Simulation summary

When K3TlP2 [Ibam] is calculated with r²SCAN+rVV10, the calculated band gap is 1.47 eV.

When BaSeO4 [Cmcm] is calculated with evGW0, the calculated band gap is 7.73 eV.

When TlAgSe [P4/nmm] is calculated with r²SCAN+rVV10, the calculated band gap is 0.53 eV.

We ran HSE06 on KMgP [P4/nmm] and found that its calculated band gap is 2.50 eV.